DFT results

Task: estimate the PBE0@PBE result for LiAgF<sub>2</sub> [#166] (-2% uniaxial strain along [1-100]).
Answer: calculated smallest direct gap 5.640 eV